Calculated properties

glassy In2O3, In atom (with a share of the trapped electrons; neighbours O at 2.21, 2.22, 2.24, 2.29 and 2.49 Å; nearest metal In at 2.99 Å; 1.98 Å from the defect) at an O vacancy with one H 2.5 Å away (charge -1; as H on metal; the missing O was bonded to 3 In; the metals nearest to the vacant site are In at 1.7 Å, In at 2.0 Å, In at 2.5 Å, In at 3.3 Å and In at 4.0 Å) / LAK ΔSCF on r2SCAN geometries (remark: not checked against measurements; a learned potential made the glass; it may ionize in a larger cell; metals trap two of the electrons, and in HSE06 such forms are almost never as stable as charge +1; without the cell's charged background, about 0.2 eV higher per unit of positive charge) / EB(In 3d) − ⟨EB(In 3d, defect-free film)⟩: -0.16 eV
a-In-Zn-O (cation ratio In:Zn = 2:1), In atom (with a share of the trapped electrons; neighbours O at 2.12, 2.14, 2.21, 2.21 and 2.38 Å; nearest metal In at 2.81 Å; 4.39 Å from the defect) at interstitial H (charge -1; as a hydroxyl; nearest metals In at 2.4 Å, In at 2.5 Å, In at 2.6 Å, Zn at 2.6 Å and In at 2.9 Å) / HSE06 ΔSCF on r2SCAN geometries (remark: not checked against measurements; a learned potential made the glass; the structure isn't a minimum in HSE06; it may ionize in a larger cell; metals trap two of the electrons, and in HSE06 such forms are almost never as stable as charge +1; includes a lasting rearrangement of the glass; without the cell's charged background, about 0.2 eV higher per unit of positive charge) / EB(In 3d) − ⟨EB(In 3d, defect-free film)⟩: -0.79 eV
a-In-Ga-O (cation ratio In:Ga = 2:1), In atom (neighbours O at 2.09, 2.12, 2.13, 2.18 and 2.21 Å; nearest metal Ga at 3.02 Å), defect-free, quenched sample 7 / LAK ΔSCF on r2SCAN geometries (remark: not checked against measurements; a learned potential made the glass) / EB(In 3d) − ⟨EB(In 3d, defect-free film)⟩: 0.14 eV
a-In-Ga-O (cation ratio In:Ga = 1:1), In atom (with a share of the trapped electrons; neighbours O at 2.09, 2.11, 2.40 and 2.40 Å; nearest metal In at 2.80 Å; 2.63 Å from the defect) at interstitial H (charge -1; as a hydroxyl; nearest metals In at 2.5 Å, In at 2.5 Å, In at 2.6 Å, In at 2.8 Å and Ga at 3.0 Å) / HSE06 ΔSCF on r2SCAN geometries (remark: not checked against measurements; a learned potential made the glass; metals trap two of the electrons, and in HSE06 such forms are almost never as stable as charge +1; includes a lasting rearrangement of the glass; without the cell's charged background, about 0.2 eV higher per unit of positive charge) / EB(In 3d) − ⟨EB(In 3d, defect-free film)⟩: -0.06 eV
amorphous In-Zn oxide (In:Zn = 1:2), In atom (with a share of the trapped electrons; neighbours O at 2.14, 2.15 and 2.20 Å; nearest metal Zn at 2.58 Å; 1.81 Å from the defect) at an O vacancy (charge 0; the missing O was bonded to 2 In and 2 Zn; nearest metals In at 1.8 Å, Zn at 1.8 Å, Zn at 2.5 Å, In at 2.7 Å and Zn at 3.1 Å) / LAK ΔSCF on r2SCAN geometries (remark: not checked against measurements; a learned potential made the glass) / EB(In 3d) − ⟨EB(In 3d, defect-free film)⟩: -0.27 eV
amorphous In-Ga-Zn oxide (In:Ga:Zn = 1:2:1), In atom (with a share of the trapped electrons; neighbours O at 2.20, 2.31, 2.38 and 2.39 Å; nearest metal Zn at 2.74 Å; 3.99 Å from the defect) at interstitial H (charge -1; as a hydroxyl; nearest metals Zn at 2.5 Å, Ga at 2.5 Å, Ga at 2.6 Å, Zn at 2.9 Å and Ga at 3.1 Å) / r2SCAN ΔSCF (remark: not checked against measurements; a learned potential made the glass; it may ionize in a larger cell; metals trap two of the electrons, and in HSE06 such forms are almost never as stable as charge +1; includes a lasting rearrangement of the glass; without the cell's charged background, about 0.2 eV higher per unit of positive charge) / EB(In 3d) − ⟨EB(In 3d, defect-free film)⟩: -0.71 eV
a-Al2O3/a-InGa3Zn2O8 stack, In atom (bonded to 6 O at 2.06 to 2.43 Å; 2.4 Å from the defect's centre; 5.3 Å into the amorphous InGa3Zn2O8 from the other interface) at an O vacancy (charge +2; 6.5 Å into the amorphous InGa3Zn2O8 from the interface) in a stack / HSE06 ΔSCF (remark: atoms' shifts narrowly missed their lab check; one small model of the interface; includes a wider rearrangement of the stack; atoms move off their sites) / In 3d binding energy shift with respect to the same atom without the defect: 0.47 eV
amorphous indium gallium zinc oxide with an atomic ratio of In:Ga:Zn = 2:1:2, In atom (neighbours O at 2.03, 2.07, 2.08 and 2.13 Å; nearest metal In at 3.08 Å; 2.61 Å from the defect) at an O vacancy (charge +2; the missing O was bonded to 1 In and 3 Zn; nearest metals Zn at 1.9 Å, Zn at 2.4 Å, Zn at 2.4 Å, In at 2.6 Å and Zn at 3.1 Å) / LAK ΔSCF on r2SCAN geometries (remark: not checked against measurements; a learned potential made the glass; without the cell's charged background, about 0.2 eV higher per unit of positive charge) / EB(In 3d) − ⟨EB(In 3d, defect-free film)⟩: 1.03 eV